Calculated properties

We ran transition-state theory on rev-vdW-DF2//r²SCAN+rVV10 on the reaction O-[C3H9Si]* + Hf(OtBu)4 → O-Hf(OtBu)3* + [C3H9Si]OtBu (Hf(OtBu)4 = tetrakis(tert-butoxo)hafnium) at a full inhibitor layer of (dimethylamino)trimethylsilane (bound by SiMe3(NMe2) + H* → SiC3H9* + C2H7N; 2.8 per nm²), less one molecule per cell, on amorphous SiO2 with 4.1 OH/nm² (1.45 nm² periodic slab, gas held at 10 Pa) (remark: not checked against measurements; one patch of a glass that a learned potential made; the slab has a lower form; with estimated vibrations) and found that its log10 of the net rate per site in s⁻¹, ignoring competing reactions (150 °C) is -35.3, its log10 of the net rate per site in s⁻¹, ignoring competing reactions (250 °C) is -29.8 and its log10 of the net rate per site in s⁻¹, ignoring competing reactions (350 °C) is -26.0.